With r²SCAN, we obtain for the (0 0 1) facet of Al2 V5 (C2/m) (13.2 Å film) a density of electronic states g(E) within roughly 0.2 eV on either side of the Fermi level of 1.110 states/eV per atom.

With r²SCAN, we obtain for the (11-20) facet of Al1 Hf2 Ni4 Zn1 (P-3m1) (10.1 Å film) a density of electronic states g(E) within roughly 0.2 eV on either side of the Fermi level of 0.632 states/eV per atom.